DFT results

Ti3ON (#12) was studied in DFT-r2SCAN, where its B_0 equals 207 GPa.